First-principles data

At the MGGAC level, CsOsNO₃ (Pnma) shows a theoretical lowest direct band-gap energy E_dir of 3.695 eV.
According to DFT-r2SCAN, ruthenium at the arsenic position in InAsS₄ (I4̄) (1 of 5 replaced) has a net μ_spin per cell of 0.999 μ_B and a max. atomic spin moment ms of 0.498 μ_B.